## FeOF (space group C2)
r²SCAN+U results
density: 4.09 g/cm³
energy above competing phases: 76 meV/atom
lab value: FeOF (rutile, P42/mnm): density 4.56 g/cm³ (X-ray density, X-ray cell)

## SbOF (space group P21/c)
DFT (PBE) results
density: 4.78 g/cm³
energy above competing phases: 11 meV/atom
cohesive energy: 4.09 eV/atom

## V$_{2}$IrSi (space group Ama2, No. 40)
r2SCAN meta-GGA results
density: 10.27 g/cm³
energy above competing phases: 129 meV/atom
cohesive energy: 5.86 eV/atom
states at Fermi level: 0.62 per eV per atom

## MoRe (space group Pm-3m, No. 221)
DFT (PBE) results
density: 15.20 g/cm³
energy above competing phases: 107 meV/atom
cohesive energy: 6.98 eV/atom
states at Fermi level: 0.98 per eV per atom

## LaC$_{9}$ (space group P-3m1, No. 164)
r2SCAN meta-GGA results
density: 3.88 g/cm³
cohesive energy: 7.34 eV/atom
states at Fermi level: 0.23 per eV per atom

## CdPtF6 (space group R-3)
r2SCAN meta-GGA results
density: 6.34 g/cm³
energy above competing phases: -87 meV/atom
cohesive energy: 3.43 eV/atom
lab value: density 6.28 g/cm³ (LiSbF6 type, powder)

## ZnIn$_{2}$S$_{4}$ (space group Imma, No. 74)
DFT (PBE) results
density: 4.50 g/cm³
energy above competing phases: 73 meV/atom
cohesive energy: 3.14 eV/atom
lab value: ZnIn2S4 ((III)a layered polytype, R3m): density 4.42 g/cm³

## MoCoB$_{3}$ (space group Cmcm, No. 63)
r2SCAN meta-GGA results
density: 7.49 g/cm³
energy above competing phases: 71 meV/atom
cohesive energy: 6.10 eV/atom
states at Fermi level: 0.33 per eV per atom

## NaPrFe$_{2}$O$_{5}$ (space group P2$_{1}$2$_{1}$2$_{1}$, No. 19)
r2SCAN meta-GGA results
density: 5.15 g/cm³
energy above competing phases: 68 meV/atom

## GaBN$_{2}$ (space group I-42d, No. 122)
DFT (PBE) results
density: 5.34 g/cm³
energy above competing phases: 238 meV/atom
cohesive energy: 5.47 eV/atom

## NOCl$_{2}$ (space group P2$_{1}$, No. 4)
r²SCAN+D3 results
density: 1.91 g/cm³

## CrO(OH) (space group P2$_{1}$3, No. 198)
DFT (PBE) results
density: 4.64 g/cm³
energy above competing phases: 119 meV/atom
cohesive energy: 4.67 eV/atom
lab value: CrO(OH) (bracewellite, Pnma): density 4.47 g/cm³ (single crystal)